nitrogen substituting for oxygen near the interface of amorphous Al<sub>2</sub>O<sub>3</sub> on amorphous InGaZnO<sub>4</sub>, 1.8 Å deep in the a-InGaZnO<sub>4</sub> layer measured from interface 2, bonded to 2 In and 2 Zn by HISS (remark: one site in one model; one charge is only metastable; the glass itself may hold the carrier; includes a wider rearrangement of the stack; not converged with the cell's size; an unsure charge correction; the same calculation in HSE06 missed its lab check) -> E<sub>t</sub> − E<sub>v</sub> (+3/+2), a-InGaZnO<sub>4</sub> 3.85 eV